Q: What does transition-state theory on optB88-vdW//r2SCAN+rVV10 give for the reaction HfCl4 → HfCl3* + Cl* at a full inhibitor layer of methanethiol (bound by MeSH → CH3S* + ½ H2; 8.1 per nm²) on clean W(110) surface (surface cell area 1.48 nm², p = 10 Pa) (remark: not checked against measurements; a product has no bond to the surface, and might desorb; other bonds change too; the inhibitors move aside, over an unknown barrier; with estimated vibrations)?
A: The log10(k_−1/s⁻¹) for the reverse step at 250 °C is 12.2.

Task: estimate the transition-state theory on optB88-vdW//r2SCAN+rVV10 result for the reaction MoF6 → MoF5* + F* on O-precovered Ru(0001) (θ = 0.25 ML, hcp hollows, 2×2 structure) (surface cell area 1.01 nm², p = 10 Pa) (remark: r2SCAN+rVV10 missed its lab check on sticking probabilities; a structure isn't fully relaxed).
Answer: log10(k_−1/s⁻¹) for the reverse step at 250 °C 3.2

Task: estimate the transition-state theory on ωB97M-V//r2SCAN+rVV10 result for the reaction MoOF4 → MoOF3* + F* on amorphous HfO2 with 6.7 OH per nm² (1.19 nm² cell, gas at 10 Pa) (remark: r2SCAN+rVV10 missed its lab check on sticking probabilities; a higher saddle may lie on the way; one patch of a glass that a learned potential made; other bonds change too).
Answer: log10(k_−1/s⁻¹) for the reverse step at 250 °C 5.5

Q: What does transition-state theory on optB88-vdW//r2SCAN+rVV10 give for the reaction RuO4 → RuO3* + O* at a full inhibitor layer of thiophene (bound by thiophene → C4H3S* + ½ H2; 3.9 per nm²), less one molecule per cell, on clean TiN(100) surface (surface cell area 1.78 nm², p = 10 Pa) (remark: not checked against measurements; an unconfirmed saddle; other bonds change too; with estimated vibrations)?
A: The log10(k_−1/s⁻¹) for the reverse step at 250 °C is 6.8.

Q: What does transition-state theory on r2SCAN+rVV10 give for the reaction C4H9S* + H2O → BuSH + OH* at a full inhibitor layer of butanethiol (bound by BuSH → C4H9S* + ½ H2; 6.1 per nm²) on bare Cu(111) (1.48 nm² cell, gas at 10 Pa) (remark: this method missed its lab check on layers' densities and losses; a higher saddle may lie on the way)?
A: The log10(k_−1/s⁻¹) for the reverse step at 250 °C is 12.6 and the log10 of the reactive uptake coefficient at 250 °C is -13.7.

Q: What does transition-state theory on rev-vdW-DF2//r2SCAN+rVV10 give for the reaction SiH3(NiPr2) → SiH2(NiPr2)* + H* (SiH3(NiPr2) = (diisopropylamino)silane) at a full inhibitor layer of aniline (bound by aniline → C6H6N* + ½ H2; 2.6 per nm²), less one molecule per cell, on clean Mo(110) surface (surface cell area 1.54 nm², p = 10 Pa) (remark: not checked against measurements; from a constrained structure, not a true saddle; other bonds change too; the true top may be higher; with estimated vibrations)?
A: The log10(k_−1/s⁻¹) for the reverse step at 250 °C is 4.6.

Q: What does transition-state theory on rev-vdW-DF2//r2SCAN+rVV10 give for the reaction Mo(PhEt)(PhEt·H)* + H2 → MoH(PhEt)(PhEt·H)* + H* (with that H on an atom that held the fragment) on amorphous SiO2 with 4.1 OH per nm², carrying the product of O-H* + Mo(PhEt)2 → O-Mo(PhEt)(PhEt·H)* (1.45 nm² cell, gas at 10 Pa) (remark: not checked against measurements; a lower path may exist; a product has no bond to the surface, and might desorb; a structure isn't fully relaxed; one patch of a glass that a learned potential made; other bonds change too; the precursor's own reaction is doubtful; the saddle covers only part of the step; the slab has a lower form)?
A: The log10(k_−1/s⁻¹) for the reverse step at 250 °C is 4.5.